Compound	Space group	System	expt.	Method	Remark	Result
Ta₃RuO₈	Cmmm	-	-	SCAN	-	D(E) averaged from about 0.4 eV below to about 0.4 eV above EF 0.142 states/eV per atom
CoFe	C2/m	-	Fe0.5Co0.5 (alloy): ordered moment 2.9 μB (for Fe, neutron diffraction)	PW91	-	D(E) averaged from about 0.4 eV below to about 0.4 eV above EF 0.884 states/eV per atom; spin polarization ratio near the Fermi energy -46.99 %; maximum local spin moment 2.626 μB
ZrNbGe₂Si₈	Amm2	-	-	r2SCAN+SOC	-	D(E) averaged from about 0.4 eV below to about 0.4 eV above EF 0.307 states/eV per atom
MoNbCN	P3m1	P3m1 configuration, 62% heteroatomic pairs	-	DFT (PBE)	-	D(E) averaged from about 0.4 eV below to about 0.4 eV above EF 0.365 states/eV per atom; relative energy taking the P3m1 atomic ordering with 25% unlike-species pairs as zero 13.28 meV atom⁻¹
V₂Ti₃MoN₆	Pmm2	using the ZrTi₃V₂N₆ cell parameters	-	DFT (PBEsol)	-	D(E) averaged from about 0.4 eV below to about 0.4 eV above EF 0.631 states/eV per atom
VZrSe₄	Pc	-0.8% (001) biaxial strain	-	DFT (PBEsol)	-	D(E) averaged from about 0.4 eV below to about 0.4 eV above EF 0.370 states/eV per atom; spin polarization ratio near the Fermi energy 70.16 %; maximum local spin moment 1.245 μB; E_strain 1.090 meV atom⁻¹; average in-plane stress (σxx + σyy)/2 (tensile > 0) -0.978 GPa
CaLaAuSi3	Amm2	-2.25% biaxial strain in the (001) plane	-	DFT (r2SCAN)	-	D(E) averaged from about 0.4 eV below to about 0.4 eV above EF 0.382 states/eV per atom; average in-plane stress (σxx + σyy)/2 (tensile > 0) -3.525 GPa
FeZnO₂	Pmmm	-	-	rSCAN	doubtful: the cells may be in different spin or electronic states, so their differences needn't come from the stated change	D(E) averaged from about 0.4 eV below to about 0.4 eV above EF 0.466 states/eV per atom; maximum local spin moment 3.527 μB
W₃NbS₈	P-6m2	-	-	GFN1-xTB (tight binding)	-	D(E) averaged from about 0.4 eV below to about 0.4 eV above EF 0.263 states/eV per atom; G_VRH 27.70 GPa; isotropic Young's modulus in the Voigt–Reuss–Hill (VRH) scheme 72.05 GPa; single-crystal elastic constant C11 180.0 GPa; single-crystal elastic constant C12 40.97 GPa; single-crystal elastic constant C13 14.51 GPa
Ga4Al4N7As	Pm	at 4.5 GPa	-	DFT (PBE)	-	D(E) averaged from about 0.4 eV below to about 0.4 eV above EF 0.054 states/eV per atom
Cr₃Mo₄TiN₈	P3m1	under an applied pressure of 2 GPa	-	DFT (LDA)	-	D(E) averaged from about 0.4 eV below to about 0.4 eV above EF 0.558 states/eV per atom
As₄SeO	Pc	under an applied pressure of 2 GPa	-	DFT (LDA)	-	D(E) averaged from about 0.4 eV below to about 0.4 eV above EF 0.307 states/eV per atom
Mg5Cu2O7	C2/m	-	-	DFT (PBEsol)	-	D(E) averaged from about 0.4 eV below to about 0.4 eV above EF 0.281 states/eV per atom; spin polarization ratio near the Fermi energy -26.97 %; maximum local spin moment 0.376 μB
CuInO	Cmme	-	-	WC	-	D(E) averaged from about 0.4 eV below to about 0.4 eV above EF 0.165 states/eV per atom
CsCl-type MnPd	-	-	MnPd (P4/mmm): ordered moment 4.4 μB (for Mn, neutron diffraction)	DFT (LDA)	-	D(E) averaged from about 0.4 eV below to about 0.4 eV above EF 0.625 states/eV per atom; maximum local spin moment 3.749 μB
Ga₈CuY₂	P4/mmm	[100] axis strained by +1%, remaining dimensions unchanged	-	DFT (LDA)	-	D(E) averaged from about 0.4 eV below to about 0.4 eV above EF 0.373 states/eV per atom